| Crystal | Space group | Theory | Result |
|---|---|---|---|
| monoclinic Co₄NiIr₃ | C2/m, No. 12 | r2SCAN | elastic constant (C44) 165 GPa; elastic constant (C55) 85.2 GPa; elastic constant (C66) 147 GPa; elastic constant (C15) -41.7 GPa; elastic constant (C25) -5.4 GPa; elastic constant (C35) 44.0 GPa |
| rhombohedral SrTiSb₂ | R3̄m, No. 166 | r2SCAN+rVV10 | elastic constant (C11) 94.3 GPa; elastic constant (C12) 29.4 GPa; elastic constant (C13) 45.4 GPa; elastic constant (C33) 92.6 GPa; elastic constant (C44) 47.5 GPa; elastic constant (C14) 22.3 GPa |
| monoclinic La₂GaSi₂ | C2/m, No. 12 | r2SCAN | elastic constant (C46) 5.4 GPa |
| monoclinic Ti₈V₂Fe | C2/m, No. 12 | r2SCAN | elastic constant (C11) 181 GPa; elastic constant (C12) 80.1 GPa; elastic constant (C13) 56.7 GPa; elastic constant (C22) 157 GPa; elastic constant (C23) 82.1 GPa; elastic constant (C33) 174 GPa |